[RPBE on r2SCAN+rVV10 geometries] 1H-MoS2 monolayer, free-standing, with two side-by-side S vacancies in the upper S plane and one Re atom (remark: the same calculation in r2SCAN+rVV10 missed its lab check; a second code binds it more weakly): energy relative to the free atom (at the transition state for passing through) = -1.02 eV
[GGA-PBEsol] Ir in Fm-3m, under (110)[001] shear, all other stress components relaxed (remark: not checked against measurements; in r2SCAN an instability sets in before the peak): engineering shear strain at the peak stress = 24.5 %
[TASK on r2SCAN geometries] 4H-SiC (P63mc) with Al on 0.781% of the Si sites (3.8×10²⁰ cm⁻³), periodic array of neutral dopants, site beside 4 C (hexagonal), at the undoped r2SCAN lattice, site symmetry 3m, no spin-orbit coupling (remark: not checked against measurements; another form is close in energy, and other methods may prefer it): number of free holes per dopant = 1
[a mean-field microkinetic model on rev-vdW-DF2 (worse than guessing on published processes)] thermal ALD of PtSi on Si-terminated PtSi(011) (axes b < a < c) from Pt(MeCp)(CH3)3, then SiH3Cl, doses: 10 Pa for 2 s then 100 Pa for 10 s, with 5 s purges (remark: this model missed its lab check; growth from the precursor alone may be false; the model has no sink for the precursor's carbon, so any that stays limits growth; saturation is unsure, as dense layers rebuild the surface; no growth of PtSi, with solid SiC favoured; that may be false, as this functional puts deposition too far uphill; not yet steady): net Pt growth per cycle (200 °C) = 0.00 atoms/nm², net Si growth per cycle (200 °C) = 0.00 atoms/nm²
[r²SCAN] zincblende SiC, Te_C center, q = +1, 1 unpaired spin: displacement of Te from the lattice site = 0.00 Å
[rev-vdW-DF2] Nb(CH3)2/NbSi2(10-12) (Si-terminated) (remark: this method missed its lab check; a bond is so stretched that an adsorbate may be little more than its pieces): formation energy (against Nb(s), CH4(g) and H2(g)) = 0.64 eV
[r²SCAN] interstitial metal atom, Zn, in organosilicate low-k dielectric (SiCOH) with [CH3]/[Si] = 2/3, q = +1, average of the lowest-energy sites of the cells (remark: the glass is a bond-switching model): Bader charge of Zn = 0.80 e, net spin moment = 1 μB
[LAK on r2SCAN geometries] amorphous In-Ga-Zn oxide (In:Ga:Zn = 1:1:2), O atom (neighbours Ga at 1.86 Å (which has 4 O), Zn at 1.91 Å (4 O), In at 2.13 Å (3 O); 3.41 Å from the defect) at an O vacancy (charge 0; the missing O was bonded to 1 In, 1 Ga and 2 Zn; nearest metals In at 1.5 Å, Zn at 2.2 Å, Zn at 2.3 Å, Ga at 2.7 Å and Zn at 3.5 Å) (remark: such values missed their lab check; a learned potential made the glass): quadrupole coupling C_Q of ¹⁷O = 3.79 MHz, field-gradient asymmetry η = 0.52